H$_{2}$MnOCl$_{2}$(100) slab (#62), 13.3 Å thin film by N12 (remark: doubtful: it includes the strain energy of another functional's geometry) => γ$_{surf}$ 0.1 J m-2
Y$_{2}$NiZn(110) slab (#225), 12.1 Å thin film by DFT (LDA) (remark: doubtful: it includes the strain energy of another functional's geometry) => γ$_{surf}$ 1.4 J m-2
MnSe2O5 (C2/c), (001) surface, 5.1 Å film by DFT (LDA) (remark: doubtful: it includes the strain energy of another functional's geometry) => γ$_{surf}$ 0.4 J m-2
VRh(100) slab (#65), 14.4 Å thin film by vdW-DF (remark: doubtful: it includes the strain energy of another functional's geometry) => γ$_{surf}$ 2.7 J m-2
YZr$_{2}$N$_{3}$(001) slab (#139), 7.0 Å thin film by DFT-PBEsol => γ$_{surf}$ 1.8 J m-2
Ba2IrPdIn4 (Amm2), (010) surface, 9.0 Å film by DFT (LDA) (remark: doubtful: it includes the strain energy of another functional's geometry) => γ$_{surf}$ 1.0 J m-2
Zn$_{2}$PAt(110) slab (#122), 4.2 Å thin film by hybrid DFT (HSE06) => γ$_{surf}$ 0.3 J m-2
SrZnSn$_{2}$(010) slab (#11), 4.5 Å thin film by HISS (remark: doubtful: it includes the strain energy of another functional's geometry) => γ$_{surf}$ 0.6 J m-2
AgCd2AlSe4 (I-42m), (100) surface, 12.0 Å film by DFT (r2SCAN) => γ$_{surf}$ 0.6 J m-2
tetragonal CeC2 (I4/mmm), (110) surface, 7.9 Å film by DFT (r2SCAN) => γ$_{surf}$ 0.8 J m-2
Sc$_{3}$BiTe$_{2}$(001) slab (#71), 18.6 Å thin film by DFT-PBEsol => γ$_{surf}$ 0.8 J m-2
Ti$_{3}$InN(100) slab (#12), 17.7 Å thin film by SCAN+rVV10 (remark: doubtful: it includes the strain energy of another functional's geometry) => γ$_{surf}$ 1.9 J m-2
RuNi2Cu2Al5 (P4/mmm), (110) surface, 4.2 Å film by DFT (r2SCAN) => γ$_{surf}$ 1.7 J m-2
SrNbO$_{3}$(100) slab (#140), 11.3 Å thin film by MACE-MPA-0 (machine-learned potential) => γ$_{surf}$ 1.0 J m-2
TaPt5 (C2/m), (100) surface, 12.6 Å film by DFT-PBEsol => γ$_{surf}$ 2.3 J m-2
LaIrSbO(100) slab (#129), 8.4 Å thin film by DFT (LDA) (remark: doubtful: it includes the strain energy of another functional's geometry) => γ$_{surf}$ 1.2 J m-2